Computed values

gaseous Si(OH)3(cyclo[CHCHCHCHCH])
functional: ωB97X-D3(BJ)
dipole moment: 0.96 D

gaseous Sn(NMe2)(OH)3
functional: PBE0-D3(BJ)
dipole moment: 1.06 D
E_HOMO: -6.60 eV
computed E_gap (HOMO-LUMO): 5.23 eV
ZPE: 318.8 kJ mol⁻¹
S⦵(298 K): 452 J/(mol K)
harmonic frequency of the mode with the highest IR intensity: 860 cm^-1

gaseous CClBr, name: bromochloromethylene
functional: ωB97M-V without VV10//ωB97X-D3(BJ)
dipole moment: 1.15 D
mean static electronic polarizability ⟨α⟩: 7.66 Å3

gaseous Fe(PF3)5
functional: PBE0-D3(BJ)
dipole moment: 0.03 D
E_HOMO: -7.79 eV
computed E_gap (HOMO-LUMO): 6.19 eV
ZPE: 148.2 kJ mol⁻¹
S⦵(298 K): 678 J/(mol K)
harmonic frequency of the mode with the highest IR intensity: 928 cm^-1